DFT results

## Ca3CdS4 [Pm-3m], (210) surface
DFT (r2SCAN) results
surface energy per unit area: 0.69 J m⁻²

## NaLaTe2 [R-3m], (10-14) surface
r2SCAN+rVV10 results
surface energy per unit area: 0.43 J m⁻²

## Sc$_8$C$_2$N$_3$ (111) surface [C2/m]
DFT (r2SCAN) results
surface energy per unit area: 1.50 J m⁻²

## Co$_2$ZnGa$_4$Ge (010) surface [Pm], spin-restricted
r2SCAN+rVV10 results
surface energy per unit area: 1.39 J m⁻²

## InGa$_2$S$_3$ (001) surface [C2/c]
r2SCAN+rVV10 results
surface energy per unit area: 0.13 J m⁻²

## MgPt (110) surface [P4/mmm]
DFT (r2SCAN) results
surface energy per unit area: 1.61 J m⁻²

## LiVSiO$_4$ (121) surface [Pnma]
DFT (r2SCAN) results
surface energy per unit area: 1.21 J m⁻²

## CuBe3AlO5 [P63mc], (10-11) surface
r2SCAN+U results
remark: may be polar
surface energy per unit area: 1.61 J m⁻²

## Pd4Sn [I4/m], (121) surface
DFT (r2SCAN) results
surface energy per unit area: 1.28 J m⁻²

## Al$_2$TaS$_6$ (2$\bar{1}$$\bar{1}$2) surface [P$\bar{3}$1m]
r2SCAN+D4 results
surface energy per unit area: 0.30 J m⁻²

## Ba$_2$CaCu$_2$Si$_2$ (0001) surface [R$\bar{3}$m]
r2SCAN+rVV10 results
surface energy per unit area: 0.31 J m⁻²

## Zr$_4$W$_3$Re$_5$ (11$\bar{2}$3) surface [R$\bar{3}$m]
DFT (r2SCAN) results
surface energy per unit area: 3.17 J m⁻²

## Zn$_4$GaAl$_5$S$_{12}$ (10$\bar{1}$) surface [P1]
DFT (r2SCAN) results
surface energy per unit area: 0.55 J m⁻²

## Sc$_8$Co$_2$Ru (51$\bar{1}$) surface [C2/m], spin-restricted
r2SCAN+rVV10 results
surface energy per unit area: 1.57 J m⁻²

## Ba$_3$Ca$_2$Ge$_3$ (010) surface [Cmcm]
DFT (r2SCAN) results
surface energy per unit area: 0.49 J m⁻²

## Mn$_2$Cr$_5$SbO$_{12}$ (1$\bar{1}$0) surface [P$\bar{1}$]
r2SCAN+U results
surface energy per unit area: 1.31 J m⁻²

## SrCeGd11Cu3O24 [P-1], (01-1) surface
DFT (r2SCAN) results
remark: may be polar
surface energy per unit area: 1.04 J m⁻²

## Rb$_2$HgH$_4$ (102) surface [Pnma]
DFT (r2SCAN) results
surface energy per unit area: 0.25 J m⁻²

## scheelite CaWO$_4$ (114) surface
DFT (r2SCAN) results
surface energy per unit area: 0.68 J m⁻²

## ScCo [Pm-3m], (110) surface
DFT (r2SCAN) results
surface energy per unit area: 1.98 J m⁻²

## Pd$_2$HfGa (11$\bar{2}$0) surface [P6$_3$/mmc]
DFT (PBEsol) results
surface energy per unit area: 1.86 J m⁻²

## InSbO4 [P21/c], (11-1) surface
DFT (r2SCAN) results
surface energy per unit area: 1.17 J m⁻²

## B2 ScIr [Pm-3m], (110) surface
DFT (r2SCAN) results
surface energy per unit area: 2.09 J m⁻²

## Sc3Ni6Si2 [Im-3m], (110) surface, no spin
DFT (PBEsol) results
surface energy per unit area: 2.00 J m⁻²

## SnTa$_2$SeS$_4$ (100) surface [P2$_1$/c]
r2SCAN+rVV10 results
surface energy per unit area: 0.20 J m⁻²

## Ni(BF$_4$)F (011) surface [Pnma]
r2SCAN+U+rVV10 results
surface energy per unit area: 0.39 J m⁻²

## Be$_2$GeTe$_4$ (112) surface [P$\bar{4}$2c]
r2SCAN+rVV10 results
surface energy per unit area: 0.46 J m⁻²

## LaIr$_2$Ge$_2$ (103) surface [P4/nmm]
DFT (r2SCAN) results
surface energy per unit area: 1.38 J m⁻²

## Mg$_2$Pd$_6$B (111) surface [Fm$\bar{3}$m]
DFT (r2SCAN) results
surface energy per unit area: 1.48 J m⁻²

## Nb$_6$PdAu (111) surface [Pm$\bar{3}$]
DFT (r2SCAN) results
surface energy per unit area: 2.30 J m⁻²

## CaHf$_2$ZrN$_4$ (10$\bar{1}$1) surface [P6$_3$/mmc]
DFT (r2SCAN) results
surface energy per unit area: 2.06 J m⁻²

## Ir$_2$Si (311) surface [Fm$\bar{3}$m]
DFT (r2SCAN) results
surface energy per unit area: 2.40 J m⁻²